| formula | space group | method | CBM effective mass [m_0] |
|---|---|---|---|
| SrBeAsH | P3m1 | DFT (r2SCAN) | 0.54 |